Calculated properties

Q: What does r²SCAN+rVV10//rev-vdW-DF2 give for the reaction Ru(EtCp)2* + H* → Ru(EtCp)* + EtCpH* on Ru(0001) precovered with 10.1 H per nm² (1.59 nm² cell, EtCpH: 1-ethylcyclopentadiene) (remark: the same calculation in rev-vdW-DF2 missed its lab check on clean surfaces' barriers; the search may have missed a lower arrangement of the layer; the path may rise further; only an estimate, as no saddle converged)?
A: The activation barrier from reactants adsorbed at infinite separation is 1.12 eV.

Task: estimate the rev-vdW-DF2 result for the reaction MoO(CH3)Cl2* + H* → MoOCl2* + CH4* on Mo(110) (remark: this method missed its lab check; a bond is so stretched that an adsorbate may be little more than its pieces; a lower path, on which other bonds change too, may exist; the barrier may be far too high, as the path may not begin at the reactant's lowest pose; further bonds break past the saddle).
Answer: activation barrier from reactants adsorbed at infinite separation 1.59 eV

Task: estimate the RPBE//rev-vdW-DF2 result for the reaction cyclo[CCCH2CHCHCHCH2CH]* + O* → cyclo[CCCH2CHCHCCH2CH]* + OH* on Rh(211).
Answer: activation barrier from reactants adsorbed at infinite separation 2.19 eV